Simulation summary

Task: estimate the PBEsol result for Ga substituting for Ti in TiCr2 [Fd-3m] (1 in 8).
Answer: density of states within about 0.4 eV of the Fermi level 0.761 states/eV per atom

Task: estimate the PBEsol result for triclinic Ag4Zn4Al3GaTe12 [P1, no. 1].
Answer: energy of mixing from AgZnGaTe3 and AgZnAlTe3 in the Cm structure 0.143 meV/atom

Q: What does LDA give for the (110) surface of ScZrZn2 [Fm-3m] (4.7 Å film)?
A: The surface energy is 1.60 J/m2.

Q: What does PBEsol give for TaFe4Cd [F-43m]?
A: The net magnetic moment is 0.98 μB/atom.

Q: What does HISS give for a (11-20)-oriented surface of hexagonal CaAuAs (calcium gold arsenide) [P63mc, no. 186] (11.0 Å film) (remark: doubtful: it includes the strain energy of another functional's geometry)?
A: The surface energy is 0.60 J/m2.

Task: estimate the BEEF-vdW result for orthorhombic Sr2ZnP2 (strontium zinc phosphide) [Ibam, no. 72] (remark: doubtful: it includes the strain energy of another functional's geometry).
Answer: formation energy -0.96 eV/atom

Task: estimate the SOGGA result for a vanadium-for-Ti substitution (site 2 of 4) in triclinic Ti8Ta2C5 (titanium tantalum carbide) [P-1, no. 2] (1 in 16).
Answer: density of states within about 0.4 eV of the Fermi level 0.645 states/eV per atom

Q: What does GAM give for a (11-20)-oriented surface of trigonal RaPbTeO6 [P312, no. 149] (5.5 Å film)?
A: The electron affinity is 5.00 eV.